DFT results

| Compound | Space group | Method | Mean atomic volume [Å^3/atom] |
|---|---|---|---|
| CoPdGe2 | P21 | PET-OMat-S (machine-learned potential) | 14 |